Q: What does r²SCAN+rVV10 give for a C atom (bonded to H, 2 C and Zr; one of 5 alike) of intact adsorbed ZrCp(NMe2)3 on bare cubic TaN(100), distorted (coverage 0.65 per nm²) (remark: the thin slab distorts; the surface is metastable, as it has a lower form)?
A: The C–H bond length is 1.08 Å, the C-C bond distance is 1.41 Å, the C–Zr bond length is 2.70 Å and the vertical distance above the highest heavy atom of the adsorbate-free surface is 4.7 Å.

Task: estimate the r²SCAN+rVV10 result for a C atom (in C4H11O3Si; bonded to 2 H, O and C; one of 2 alike) of the adsorbed product of the step O-Si(OEt)3* + H2O → O-Si(OH)(OEt)2* + EtOH (earlier: Si(OEt)4 binds at O-H and loses OEt as EtOH) on (-111)-oriented monoclinic HfO2 after surface hydroxylation (2.3 × 10¹⁴ terminal and 2.3 × 10¹⁴ bridging OH groups/cm²) (adsorbed at an areal density of 0.76/nm²) (remark: the product may have lower forms).
Answer: C–H bond length 1.09 Å, C–O bond length 1.45 Å, C-C bond distance 1.51 Å and vertical distance above the highest heavy atom of the adsorbate-free surface 1.4 Å

Q: What does r²SCAN+rVV10 give for a C atom (bonded to H and 2 C) of intact adsorbed hexafluoroacetylacetone (enol) on clean Ge(100)-p(2×2) surface with asymmetric dimers (adsorbed at an areal density of 0.78/nm²)?
A: The C–H bond length is 1.08 Å, the d_min(C–C) is 1.34 Å, the longest C–C bond length is 1.49 Å and the vertical distance above the highest heavy atom of the adsorbate-free surface is 2.1 Å.

Q: What does r²SCAN+rVV10 give for a C atom (in C5H5Ni; bonded to H and 2 C; one of 3 alike) of the adsorbed product of the step N-H* + NiCp2 → N-Ni(C5H5)* + CpH on β-Si3N4(0001) with 6.0 NH2 and 6.0 NH per nm² (coverage 0.67 per nm²) (remark: the product may have lower forms)?
A: The C–H bond length is 1.08 Å, the d_min(C–C) is 1.39 Å, the longest C–C bond length is 1.44 Å and the vertical distance above the highest heavy atom of the adsorbate-free surface is 2.3 Å.

Q: What does r²SCAN+rVV10 give for a C atom (in C5H7NiO2; bonded to 3 H and C; one of 2 alike) of the adsorbed product of the step O-H* + Ni(acac)2 → O-Ni(acac)* + Hacac on α-cristobalite SiO2(101) with 4.9 Q³ silanols/nm² (adsorbed at an areal density of 0.61/nm²) (remark: the product may have lower forms)?
A: The C–H bond length is 1.09 Å, the C-C bond distance is 1.50 Å and the vertical distance above the highest heavy atom of the adsorbate-free surface is 1.9 Å.

Q: What does r²SCAN+rVV10 give for a C atom (in C2H5O; bonded to 2 H, O and C) of the adsorbed product of the step OH* + EtOH → OEt* + H2O on hydroxylated w-ZnO(0001) with a bridging OH coverage of 5.6 nm⁻² (adsorbed at an areal density of 0.92/nm²) (remark: the slab has an unscreened polarization field; the product may have lower forms)?
A: The C–H bond length is 1.10 Å, the C–O bond length is 1.40 Å, the C-C bond distance is 1.52 Å and the vertical distance above the highest heavy atom of the adsorbate-free surface is 1.4 Å.

Q: What does r²SCAN+rVV10 give for a C atom (bonded to H and 2 C; one of 5 alike) of intact adsorbed PhSH on hydroxylated monoclinic ZrO2(-111), with 4.5 bridging OH per nm² (coverage 0.75 per nm²) (remark: at best metastable, as a reacted form is lower)?
A: The C–H bond length is 1.08 Å, the C-C bond distance is 1.39 Å and the vertical distance above the highest heavy atom of the adsorbate-free surface is 2.2 Å.